At the r2SCAN meta-GGA level, an O atom (bonded to 3 Ga; 3.54 Å from the defect) at interstitial H (charge -1; as a hydroxyl; nearest metals Ga at 2.4 Å, Zn at 2.7 Å, In at 2.7 Å, In at 2.9 Å and Ga at 2.9 Å) in low-density amorphous structure of InGaZnO4 at 4.75 grams per cubic centimetre (remark: not checked against measurements; a learned potential made the glass; it may ionize in a larger cell; metals trap two of the electrons, and in HSE06 such forms are almost never as stable as charge +1; without the cell's charged background, about 0.2 eV higher per unit of positive charge; with the core hole its sign may differ) shows an O 1s XPS binding energy shift (initial-state approximation) referenced to the mean of all O sites in the defect-free film of 0.61 eV and an initial-state chemical shift of the O 1s XPS binding energy from the same atom's defect-free value of -0.14 eV.

According to CCSD(T)//ωB97X-D3(BJ), gaseous WF3Cl (name: chlorotrifluorotungsten) (remark: not checked against measurements; a ground state's spin is unsure) has a VIE of 9.44 eV, an IP_ad of 8.64 eV, a VEA of 1.74 eV and an adiabatic electron affinity (AEA) of 2.40 eV.

According to r2SCAN with HSE06 band edges, B on Mg's site in MgO [Fm-3m] (remark: such peaks were too low in GaN; this method missed its lab check on levels) has a luminescence peak if a centre of charge 0 captures a hole radiatively of 3.58 eV.

At the ωB97M-V//r2SCAN+rVV10 level, the reaction [C2H3O2]* + MoCp2H2 → H* + [C2H3O2]MoH(C5H5)2* (MoCp2H2 = bis(cyclopentadienyl)dihydridomolybdenum) at a full inhibitor layer of acetic acid (bound by AcOH + OH* → C2H3O2* + H2O; 5.4 per nm²) on amorphous Al2O3 with 7.2 OH per 100 Å² of surface (cell footprint 1.11 nm²) (remark: not checked against measurements; one patch of a glass that a learned potential made; other bonds change too; the reference layer relaxed to a lower form; the slab has a lower form) shows a ΔE, separated reactants → adsorbed products of 1.16 eV.

At the rev-vdW-DF2//r2SCAN+rVV10 level, the reaction Hf(NMe2)4 → C8H23HfN4* + H* (by C-H scission; Hf(NMe2)4 = tetrakis(dimethylamido)hafnium) at a full inhibitor layer of thiophene (bound by thiophene → C4H3S* + ½ H2; 4.7 per nm²) on bare Cu(111) (1.48 nm² cell) (remark: not checked against measurements; an unconfirmed saddle; the inhibitors move aside, over an unknown barrier) shows a transition-state energy referenced to the reactants at infinite separation of 1.49 eV and a transition-state energy relative to the adsorbed state of 1.96 eV.

At the HSE06 + Boltzmann transport with a constant mean free path level, Y2Au2Sn [P4_2/mnm, no. 136] (structure optimized with r2SCAN) (remark: the same calculation in r2SCAN missed its lab check; so anisotropic that a polycrystal's value can lie far from the mean) shows a weak-field ordinary Hall coefficient at 295 K with the magnetic field along the a axis of -6.97 ×10⁻¹⁰ m³/C, an ordinary weak-field Hall coefficient at 295 K with the field along the c axis (negative for electron-like carriers) of 4.53 ×10⁻¹⁰ m³/C and an ordinary R_H at 295 K (low-field limit, directional average, negative if electron-like) of -3.13 ×10⁻¹⁰ m³/C.

At the r2SCAN meta-GGA level, arsenic incorporated on the oxygen sublattice (As_O) in m-HfO2 (oxygen site having 4 hafnium neighbours, mean distance 2.20 Å, excess of spin-up over spin-down worth 0 μB at charge +3 and 1 μB at charge +2, charge +2 relaxed to a metastable form) (remark: it has rearranged away from the named sites; one charge is never the lowest (negative U); the host also self-traps holes; such energies were too low in their lab check) shows a vertical PL energy, valence band hole captured by the defect at q = +2 of 1.10 eV.

At the HSE06 hybrid DFT level, interstitial O in β-Ga2O3 [C2/m] (in its lowest form at each charge) (remark: the supercell may bias an open shell's anisotropy; not checked against measurements) shows a (+1/0) charge transition level above the VBM at -1.5% hydrostatic volume change of 1.452 eV, a (+1/0) charge transition level above the VBM at +1.5% hydrostatic volume change of 1.476 eV, a (+1/0) charge transition level above the VBM at -2% biaxial strain in the (001) plane of 1.443 eV, a (+1/0) charge transition level above the VBM at +2% biaxial strain in the (001) plane of 1.357 eV, a (+1/0) charge transition level above the VBM at -1% strain under uniaxial stress along [100] of 1.439 eV and a (+1/0) charge transition level above the VBM at +1% strain under uniaxial stress along [100] of 1.485 eV.

At the BEEF-vdW on rev-vdW-DF2 geometries level, an ordered monolayer of the alkyne C8H6 (R-C≡CH → RCC* + ½ H2, R = phenyl) on bare Ru(0001) (3.17 molecules per nm², 1 per cell) (remark: not checked against measurements) shows a grafting energy per molecule from the vapour onto the ungrafted surface (favourable when negative) of -2.24 eV and a substrate work function before coating of 5.23 eV.

At the r2SCAN with HSE06 band edges level, the copper interstitial (Cu_i) in bixbyite In2O3 [Ia-3, no. 206] (remark: a lower state may be missing; less sure for a partly filled d or f shell; the host's gap may be too narrow) shows a (2+/+) level relative to the valence band maximum of 1.43 eV and a (2+/+) level's depth below the conduction band minimum of 1.18 eV.

At the PBEsol + Landauer transport level, the Σ65 (970)[001] symmetric tilt grain boundary in bcc W (remark: the same calculation in r2SCAN missed its lab check) shows a specific resistance of 0.884 fΩ m², a mean electron reflectivity of 44.2 % and a Landauer conductance per unit cross-sectional area of 0.5004 ×10¹⁵ S/m².

At the RPBE on rescaled r2SCAN geometries level, a free-standing 0.74 nm thick (111) film of NiAl [Pm-3m] (9 atomic layers, both faces Al-terminated, with 7.1 Cl atoms/nm² adsorbed in an ordered layer on the top face, 300 K, current along [1-21]) (remark: not checked against measurements) shows a ballistic electrical conductance per unit width with a rigid -0.2 eV shift of the Fermi level of 7.29 G₀/nm, a ballistic electrical conductance per unit width with a rigid -0.1 eV shift of the Fermi level of 8.12 G₀/nm, a ballistic electrical conductance per unit width with a rigid +0.1 eV shift of the Fermi level of 10.2 G₀/nm and a ballistic electrical conductance per unit width with a rigid +0.2 eV shift of the Fermi level of 10.3 G₀/nm.